## Pd12InPb3 (Im-3m)
MACE-MPA-0 (machine-learned potential) results
ΔE_f: -0.34 eV per atom

## La2LuAlO6 (C2/m)
GGA-PBEsol results
ΔE_f: -3.46 eV per atom

## ordered Sb2Se1.5TeS0.5 (Cm)
PBE+D3(BJ) results
ΔE_f: -0.21 eV per atom

## rutile GeO2
GGA-PBEsol results
ΔE_f: -1.75 eV per atom
lab value: formation enthalpy = -580.2 kJ/mol, or -2.0045 eV/atom (crII, 298.15 K)

## ordered Na0.5Li0.5TaO3 (R3)
GGA-PBE results
ΔE_f: -2.75 eV per atom

## Al2B4P3N3 (C2)
RPBE results
remark: doubtful: it includes the strain energy of another functional's geometry
ΔE_f: -0.23 eV per atom

## CaCd2C3N6 (C2/m)
rev-vdW-DF2 results
ΔE_f: -0.33 eV per atom

## Fe3Co2Pt (P4/mmm)
SevenNet-0 (machine-learned potential) results
ΔE_f: -0.09 eV per atom